MgAs2O6 in C2/m, no. 12 by PBEsol → electron effective mass m* 0.42 m_0
Na2RbF3 in Immm, no. 71 by LDA → V/N 14.9 A^3/atom
GaAl3Sb3P in R3m, no. 160 by r²SCAN → heat of formation -0.31 eV/atom
AlCoTi2 in F-43m, no. 216 by HSEsol (remark: doubtful) → net magnetic moment μ 0.51 μB per atom
Mo2B in P-31m by LAK → DOS within ~0.4 eV of EF 0.484 states/eV per atom
AgCuY2C in P4/mmm, no. 123 by PBEsol → DOS within ~0.2 eV of EF 0.743 states/eV per atom, Hill shear modulus 45.63 GPa, E_Hill 119.1 GPa, C11 193.0 GPa, C12 45.14 GPa, C13 55.77 GPa
CoTeI in Pmmn, no. 59, uniaxially strained by +2.4% along [100] by r2SCAN+rVV10 → minimum optical phonon frequency ω_min at the Γ point (imaginary modes negative) 53.61 cm-1
Li2BaSrSb2 in P-3m1 by HSEsol+SOC → theoretical Eg 0.88 eV